With LDA on r2SCAN+rVV10 geometries, we obtain for a free-standing (100) film of 4 cation layers cut from cubic (fluorite, Fm-3m) CeO2 (bare) (remark: not checked against measurements) a surface energy σ (mean of both faces) of 1.89 J/m2, an excess energy over bulk cubic fluorite (Fm-3m) of 866.2 meV per cation and an absolute electrostatic potential energy difference between the vacuum regions on either side of the slab of 0.01 eV.